Computed values

Compound  Symmetry  Case  Method  Result
NbScO4  No. 115  lattice parameters set to YNbO4 values  r2SCAN  average nearest-neighbor distance 2.028 Å; mean distance between the scandium site and the 4 closest atoms 2.075 Å
ordered MoS1.5Se0.5  -  freestanding sheet, under an in-plane biaxial strain of +0.5%  PBE  average nearest-neighbor distance 2.435 Å; thickness t measured between outermost atomic centres 3.273 Å; minimum first-shell distance around S 2.409 Å; maximum first-shell bond length around sulfur 2.424 Å
ordered ZnSe0.4Te0.6  No. 119  +3% [001] uniaxial strain, lateral dimensions fixed  PBE  average nearest-neighbor distance 2.604 Å; minimum first-shell distance around Se 2.555 Å; maximum first-shell bond length around selenium 2.555 Å
ordered Sn0.375Ge0.625  No. 8  under +6.75% shear between [010] and [100]  r2SCAN  average nearest-neighbor distance 2.553 Å; minimum first-shell distance around Sn 2.598 Å; maximum first-shell bond length around tin 2.741 Å
Nb5TaAs3P3  No. 8  under +1.2% shear between [010] and [001]  r2SCAN  average nearest-neighbor distance 2.553 Å; minimum first-shell distance around Nb 2.526 Å; maximum first-shell bond length around niobium 2.650 Å
Cd2SnGeO6  R3  on the lattice of Zn2SnGeO6  PBE  average nearest-neighbor distance 1.945 Å; mean distance between the cadmium site and the 3 closest atoms 2.143 Å
Ni2CoSi6  No. 71  +3% biaxial strain in (001), no Poisson relaxation  PBEsol  average nearest-neighbor distance 2.340 Å; minimum first-shell distance around Si 2.327 Å; maximum first-shell bond length around silicon 2.378 Å
Mo2Hf2CN3  No. 187  +3% [11-20] uniaxial strain, lateral dimensions fixed  PBEsol  average nearest-neighbor distance 2.236 Å; minimum first-shell distance around Hf 2.246 Å; maximum first-shell bond length around hafnium 2.272 Å
GaPb2SbO6  No. 123  +2% biaxial strain in (100), no Poisson relaxation  PBE  average nearest-neighbor distance 2.152 Å; minimum first-shell distance around Ga 2.001 Å; maximum first-shell bond length around gallium 2.143 Å
CuIrF8  No. 44  -2.25% [100] uniaxial strain, lateral dimensions fixed  PBEsol  average nearest-neighbor distance 1.838 Å; minimum first-shell distance around Ir 1.860 Å; maximum first-shell bond length around iridium 1.920 Å
AlSb  No. 59  +1.6% biaxial strain in (100), no Poisson relaxation  PBE  average nearest-neighbor distance 2.904 Å; minimum first-shell distance around Al 2.904 Å; maximum first-shell bond length around aluminum 2.932 Å
GeSi2  No. 8  +1.5% [001] uniaxial strain, lateral dimensions fixed  PBE  average nearest-neighbor distance 2.401 Å; minimum first-shell distance around Si 2.372 Å; maximum first-shell bond length around silicon 2.460 Å
SnVHf4S12  -  freestanding sheet  PBEsol  average nearest-neighbor distance 2.468 Å; thickness t measured between outermost atomic centres 3.043 Å; a-axis length 7.159 Å; unit-cell parameter b 9.366 Å; mean distance between the vanadium site and the 6 closest atoms 2.388 Å
ordered Ge0.2Si0.8  No. 12  +3% [010] uniaxial strain, lateral dimensions fixed  PBE  average nearest-neighbor distance 2.388 Å; minimum first-shell distance around Si 2.376 Å; maximum first-shell bond length around silicon 2.446 Å
ZrSn2STe4Se  -  sheet  PBEsol  average nearest-neighbor distance 2.736 Å; thickness t measured between outermost atomic centres 4.059 Å; a-axis length 3.786 Å; unit-cell parameter b 20.98 Å; mean distance between the zirconium site and the 6 closest atoms 2.799 Å
Hf5CN4  No. 139  -4.5% [110] uniaxial strain, lateral dimensions fixed  PBE  average nearest-neighbor distance 2.174 Å; minimum first-shell distance around N 2.174 Å; maximum first-shell bond length around nitrogen 2.316 Å
Cu3Ti-type SnCu3  -  +2.4% biaxial strain in (001), no Poisson relaxation  PBEsol  average nearest-neighbor distance 2.625 Å; minimum first-shell distance around Sn 2.743 Å; maximum first-shell bond length around tin 2.795 Å
Ga2Al4As3Sb3  Cm  +6.75% shear strain between [100] and [010]  PBEsol  average nearest-neighbor distance 2.500 Å; minimum first-shell distance around Sb 2.582 Å; maximum first-shell bond length around antimony 2.666 Å
NbAlPb2O6  No. 123  +2% biaxial strain in (100), no Poisson relaxation  PBE  average nearest-neighbor distance 2.133 Å; minimum first-shell distance around Nb 1.992 Å; maximum first-shell bond length around niobium 2.032 Å
ZnCd2Te3  No. 119  -3% [001] uniaxial strain, lateral dimensions fixed  PBEsol  average nearest-neighbor distance 2.701 Å; minimum first-shell distance around Cd 2.768 Å; maximum first-shell bond length around cadmium 2.773 Å
BaGeO2S  No. 123  lattice parameters set to BaTiO2S values  PBEsol  average nearest-neighbor distance 2.279 Å; mean distance between the germanium site and the 4 closest atoms 2.042 Å
Si2CGe  Cm  +2% biaxial strain in the (001) plane, other dimensions held  PBEsol  average nearest-neighbor distance 2.056 Å; minimum first-shell distance around Ge 2.317 Å; maximum first-shell bond length around germanium 2.476 Å
cubic AlLaO3  No. 221  +2% biaxial strain in (111), no Poisson relaxation  PBE  average nearest-neighbor distance 2.092 Å; minimum first-shell distance around La 2.719 Å; maximum first-shell bond length around lanthanum 2.755 Å
WNbC2  Pmm2  on the lattice of WVC2  PBEsol  average nearest-neighbor distance 2.129 Å; mean distance between the niobium site and the 6 closest atoms 2.168 Å